gas-phase dissociation GeMeEt⁺ → GeEt + CH3⁺
functional: ωB97M-V//ωB97X-D3(BJ)
remark: not checked against measurements
dissociation energy at 0 K: 4.78 eV

unimolecular decomposition of gaseous Ge(OH)⁺ to OH⁺ and atomic germanium
functional: ωB97M-V//ωB97X-D3(BJ)
remark: not checked against measurements; an atom's spin-orbit lowering may be too small
dissociation energy at 0 K: 10.41 eV

the gas-phase dissociation Si(O)H(OH)⁺ → Si(O)H⁺ (rearranged) + OH
functional: ωB97M-V//ωB97X-D3(BJ)
remark: not checked against measurements
dissociation energy at 0 K: 0.97 eV

gas-phase cleavage of Ni(CO)(N2)⁺ into Ni(CO) and N2 with charge retention on N2
functional: ωB97M-V//ωB97X-D3(BJ)
remark: not checked against measurements; unsure, as CCSD(T) disagrees; the double hybrid and the other functionals disagree
dissociation energy at 0 K: 9.95 eV